Simulation summary

| Formula | Symmetry | Method | Result |
|---|---|---|---|
| Ba₆CaMg | I4/mmm | r2SCAN | formation energy 0.02 eV per atom |
| HfZr6In5 | P2/m | r2SCAN | elastic constant (C44) 43.7 GPa; elastic constant (C55) 25.7 GPa; elastic constant (C66) 61.4 GPa; elastic constant (C15) -24.6 GPa; elastic constant (C25) 10.7 GPa; elastic constant (C35) 8.8 GPa |
| DyS₂Tl | R3̄m | r2SCAN+rVV10 | electron density of states mass 2.6 m_e; effective density of conduction states at 300 K 1e+20 per cm³; distance to the next conduction band 0.08 eV; hole mass 0.36 m_e; hole density of states mass 0.40 m_e; effective density of valence states at 300 K 6.4e+18 per cm³ |
| CeSn₃ | Pm3̄m | r2SCAN | electrons per atom (filled shells, Sn 5p) 2.4; band centre from the Fermi level (filled shells, Sn 5p) -2.89 eV |
| Nb4MoIr5 | P4/mmm | r2SCAN | mean Bader basin volume (Nb) 12.7 Å³; mean Bader basin volume (Mo) 12.7 Å³; mean Bader basin volume (Ir) 18.5 Å³ |
| Sr2CaGaO | P4/mmm | r2SCAN+rVV10 | elastic constant (C11) 81.1 GPa; elastic constant (C12) 20.8 GPa; elastic constant (C13) 32.5 GPa; elastic constant (C33) 104 GPa; elastic constant (C44) 39.4 GPa; elastic constant (C66) 31.8 GPa |
| As₂CaNi₂Sc | P6₃/mmc | r2SCAN | unscreened plasma energy of free electrons 3.56 eV; least unscreened plasma energy over polarisations 3.21 eV; lowest plasmon 15.51 eV; sunlight absorbed by an opaque piece 57 %; daylight through a 10 nm film 32 %; width of hyperbolic range 0.00 eV |
| La2RhCu2 | C2/m | r2SCAN | width of hyperbolic range 0.00 eV; mean interband ε2 from 800 to 2500 nm 36 |